Compound  Space group  Case  Method  Remark  Result
WCo₃  I4/mmm, tetragonal  -  PBEsol  -  net magnetization 0.09 μ_B/atom
Ta2Mo3  I4/mmm  Re substituting for Mo (14-fold site), 1 in 15  r2SCAN+SOC  -  ΔE_sub -0.46 eV
Sc₆Au₅Ga  C2/m, monoclinic  neutral N interstitial (Nᵢ), 36-atom supercell, elemental reference states  r²SCAN  -  E_f -1.55 eV
In₃Ga₂As₂Sb₃  R3m, rhombohedral  (112̄0) slab, 8.8 Å slab  HSE06  doubtful: it includes the strain energy of another functional's geometry  surface energy per unit area 0.46 J/m2
Cr₂Rh₃  I4/mmm, tetragonal  neutral Cr on the Rh site (Cr_Rh) (next to 4 Cr and 8 Rh), supercell of 25 atoms, under chromium-rich conditions  PBEsol  -  E_f 0.60 eV
Ga4AlN4P  Imm2  neutral Al-on-P antisite, 50-atom cell, from the pure elements  PET-OMAD-S (machine-learned potential)  -  E_f 0.77 eV
Na4TiO4  P-1  neutral H interstitial, 36-atom cell, from the pure elements  LDA  -  E_f 1.30 eV
Si₅Ge₄Sn  C2, monoclinic  Sb atom occupying a Sn lattice site (Sb_Sn), 16.7% Sb doping  vdW-DF-cx  -  calculated HOMO-LUMO gap 0.000 eV
BaMg₂Sb₂  I4/mmm, tetragonal  neutral vacancy on the Ba sublattice (V_Ba), 45-atom supercell, elemental reference states  HSE06  doubtful: it includes the strain energy of another functional's geometry  E_f 4.03 eV
In₄GaAs₅  Cm, monoclinic  neutral Ga on the In site (Ga_In) (site 1 of 4), 30-atom supercell, elemental reference states  SevenNet-0 (machine-learned potential)  -  E_f -0.21 eV
Rb₂TaSCl₅  I4mm, tetragonal  N atom occupying a S lattice site (N_S), on 1 of 4 sublattice sites  HISS  doubtful  calculated maximum gap around the Fermi energy 2.677 eV
HfSnS₂Te₂  P2/m, monoclinic  sheet, 1-layer slab  r2SCAN+rVV10  doubtful  work function φ 5.47 eV
Co₂Ni₃PtCu₈  C2, monoclinic  -  MACE-MPA-0 (machine-learned potential)  -  aggregate shear-wave velocity V_S 2.492 km s⁻¹; Debye characteristic temperature from elastic data 363.9 K
Zr2NbCN2  I4/mmm  neutral Zr vacancy, 30-atom cell  r²SCAN  -  density of states N(E) averaged over approximately E_F ± 0.4 eV 0.237 states/eV per atom
Mo₂S₃Te  -  W atom occupying a Mo lattice site (W_Mo) (next to 4 S and 2 Te) in a sheet, on 1 of 12 sublattice sites  PBEsol  doubtful  electron affinity (EA) 4.54 eV
Hf4GeC2Bi  P-6m2  (11-20) surface, 5.0 Å film  PBEsol  -  surface energy per unit area 2.10 J/m2
Ti₂TaZn₆  P6/mmm, hexagonal  (101̄0) slab, 18.9 Å slab  HSEsol  -  calculated bandgap 0.00 eV
ScAl₅As₅Se  P1, triclinic  -  HISS  -  density of states N(E) averaged over approximately E_F ± 0.4 eV 0.122 states/eV per atom; mixing energy relative to Sc₆As₅Se and Al₆As₅Se in the C2/m structure 38.68 meV per atom
In₃Ga₄P₆As  Imm2, orthorhombic  Si atom occupying a P lattice site (Si_P) (site 3 of 6), on 1 of 12 sublattice sites  PET-OMAD-S (machine-learned potential)  -  ΔE_sub 1.48 eV
Ba₂FeBiO₆  Fm3̄m, cubic  (110) slab, 8.7 Å slab  PBEsol  not the ground state  electron affinity (EA) 4.43 eV
Zr₂TiC₂  C2/m, monoclinic  -  r²SCAN  -  length of lattice vector a 10.41 Å; cell length b 4.702 Å; c lattice constant 6.445 Å; theoretical density 5.804 g/cm^3; mean nearest-neighbour distance 2.169 Å; cell angle beta (conventional cell) 112.7 degrees
NiAgSe₃  -  (010) film, ~12 Å thick, indexed on the ordered crystal's axes, outermost Se replaced by S  PBEsol  -  mean nearest-neighbour distance 2.329 Å; vertical distance between the top and bottom atoms 10.03 Å; nearest-neighbour distance from a substitution site to the rest of the slab 2.369 Å
V₂MoPd  P4/mmm, tetragonal  (110) slab, 8.7 Å slab  PET-OMAD-S (machine-learned potential)  -  surface energy per unit area 2.26 J/m2
Co₄Se₇S  R3, rhombohedral  -  PBEsol  -  volume per atom 15.4 Å³ per atom